DFT results

Calculations on the etch step (*O)2Si(OH)2 + HF(g) + H2O(g) → (*O)SiF(OH)2 + *OH + H2O(g) (HF breaking the Si-O back bond, with H2O as the proton's relay) on α-quartz SiO2(0001) with 9.7 geminal silanols per nm² (1.44 nm² cell) with rev-vdW-DF2//r2SCAN+rVV10 (remark: r2SCAN+rVV10 missed its lab check on barriers) yield an activation energy from the adsorbed state of 1.53 eV, a transition state energy with respect to the separated reactants of 0.53 eV and an activation energy of the reverse reaction, measured from the adsorbed products of 0.53 eV.